{"formula": "Pca2_1 HfO2 (100) slab in vacuum (6 cation layers)", "case": "polar axis c, 1×2 cell, bare, doped with 2 Y for Hf and 1 O vacancy per 51 Å² cell, dopants in the middle layers", "xc": "PBEsol on r²SCAN+rVV10 geometries", "remark": "not checked against measurements; the doped film is only metastable", "solution energy (taking up bixbyite Y2O3 and giving off monoclinic HfO2) [eV per Y]": 0.634, "magnitude of the change on doping in the vacuum-level step [eV]": 0.38}
{"formula": "Pca2_1 Hf0.5Zr0.5O2 (001) slab in vacuum (6 cation layers)", "case": "polar axis c, Hf and Zr in alternate planes, 1×2 cell, with 2 × (OH⁻ added on the positive face and H⁺ added on the negative face), doped with 2 Y for Hf and 1 O vacancy per 53 Å² cell, dopants in the middle layers", "xc": "PBEsol on r²SCAN+rVV10 geometries", "remark": "not checked against measurements; the doped film is only metastable; includes a lasting rearrangement of the host", "solution energy (taking up bixbyite Y2O3 and giving off monoclinic HfO2) [eV per Y]": -0.055}